Simulation summary

When trigonal Mo1 N2 Zr1 [P-3m1] is calculated with PBEsol, the mean Fermi velocity is 3.480 10⁵ m/s, the shear modulus (Hill average) is 192.6 GPa, the Young's modulus (Hill average) is 477.1 GPa, the elastic constant C11 is 478.2 GPa, the elastic constant C12 is 180.7 GPa and the elastic constant C13 is 186.3 GPa.
When TiVMnFe [P4mm] (at 2.5 GPa) is calculated with LAK, the mean Fermi velocity is 4.454 10⁵ m/s.
We ran r²SCAN on tetragonal Au2 Mn1 [I4/mmm] (remark: doubtful) and found that its mean Fermi velocity is 8.538 10⁵ m/s.
When rhombohedral B1 In1 Sb2 [R3m] (pressurized to 2 GPa) is calculated with PBEsol, the mean Fermi velocity is 7.511 10⁵ m/s.